Computed values

| formula | space group | case | theory | remark | Ea of W net-transport diffusivity (not tracer) at 300 °C, ⊥ c [eV] | base-10 logarithm of the in-plane (basal) diffusion coefficient of W for net transport rather than tracer motion, in cm²/s, at 100 °C | base-10 logarithm of the in-plane (basal) diffusion coefficient of W for net transport rather than tracer motion, in cm²/s, at 300 °C | base-10 logarithm of the in-plane (basal) diffusion coefficient of W for net transport rather than tracer motion, in cm²/s, at 400 °C | D0,⟂c(W), net-transport diffusion coefficient, not tracer [cm²/s] | activation volume for net-transport (non-tracer) diffusion of W in the basal plane [atomic volumes] |
|---|---|---|---|---|---|---|---|---|---|---|
| WSi2 | I4/mmm, #139 | 0.2 at.% excess Si | r2SCAN + transition-state theory with r2SCAN vibrations | this method missed its lab check on diffusion in compounds; a lower path may exist; may not be converged with the cell's size | 5.45 | -77.0 | -51.3 | -44.2 | 0.0005 | -0.24 |